When MgGeS₃ [Pnma] is calculated with DFT-LDA, the calculated minimum vertical band gap is 0.396 eV.
When AgSbS₁₆F₆ [C2/c] (under 1.5 GPa) is calculated with HSE06+D3(BJ), the calculated minimum vertical band gap is 3.571 eV and the reciprocal of the direction-averaged inverse hole effective mass is 2.178 m_0.
When Al₄CO₄ (aluminium tetraoxycarbide) [Cmc2₁] (under uniaxial strain of +0.5% in the [100] direction) is calculated with r2SCAN meta-GGA, the calculated minimum vertical band gap is 4.478 eV.
When Hf₄Se₅S₃ [Pm] (Pm atomic arrangement with 46% mixed pairs) is calculated with RS-DDH, the calculated minimum vertical band gap is 1.248 eV.